Compound  Case  Functional  Remark  O 1s binding energy shift in the initial-state approximation, relative to the O mean in the pristine film [eV]  Initial-state oxygen 1s core-electron binding energy minus that of the same atom without the defect [eV]
amorphous InGaZnO4  O atom (bonded to 2 In, 1 Ga and 1 Zn; 3.42 Å from the defect) at an O vacancy (charge 0; the missing O was bonded to 2 In and 1 Zn; nearest metals Zn at 1.7 Å, In at 1.8 Å, In at 2.2 Å, Zn at 2.7 Å and Zn at 3.1 Å)  DFT-r2SCAN  not checked against measurements; a learned potential made the glass; with the core hole its sign may differ  0.17  0.06